Computed values

cubic rubidium sulphide, +1.2% isotropic strain within the (110) plane / GW (G0W0 from PBE) / computed energy gap: 3.55 eV
zinc-blende InP (F-43m) / GW (G0W0 from PBE) / computed energy gap: 1.17 eV; vs measured: band gap 1.34 eV (zinc blende, 300 K)
trigonal Al<sub>2</sub>As<sub>3</sub>B (#156) / DFT-LDA / computed energy gap: 0.38 eV
Ga3P2As (P3m1), on the lattice of In3P2As / DFT (PBEsol) / computed energy gap: 0.00 eV
ilmenite-type zinc metatitanate (#148) / PBE0 / computed energy gap: 5.47 eV; vs measured: band gap 3.1 eV
trigonal ordered In<sub>0.5</sub>Al<sub>0.5</sub>N (#156), -3.6% isotropic strain within the (10-10) plane / r²SCAN+D3(BJ) / computed energy gap: 1.46 eV; vs measured: In0.5Al0.5N (alloy, wurtzite, P63mc): optical gap 2.56 eV (film, sputtered on sapphire, degenerate n-type 10^20-10^21 cm-3, Burstein-Moss shifted)
3C-silicon carbide, +4.5% [111] uniaxial strain / hybrid DFT (HSE06) / computed energy gap: 2.08 eV; vs measured: unstrained SiC (β (cubic, diamond-type), F-43m): band gap 2.2 eV
tetragonal calcium tungsten oxide / DFT-LDA / computed energy gap: 3.99 eV
zinc-blende gallium(III) arsenide, shear strain of +0.75% between the [110] and [001] directions / HSEsol / computed energy gap: 1.16 eV; vs measured: unstrained GaAs (sphalerite, F-43m): band gap 1.43 eV (at Γ)
AuCu3-type In<sub>3</sub>Y, at p = 2 GPa / PW91 / computed energy gap: 0.00 eV; vs measured: In3Y (L1_2, Pm-3m) at ambient pressure: band gap 0 eV (a metal, no gap)
trigonal HgMg<sub>2</sub>S<sub>3</sub> (mercury magnesium sulfide) (#156) / HSE06@PBE / computed energy gap: 2.10 eV
sphalerite zinc telluride, at p = 2 GPa / GW (G0W0 from PBE) / computed energy gap: 2.47 eV; vs measured: ZnTe (F-43m) at ambient pressure: band gap 2.26 eV (298 K)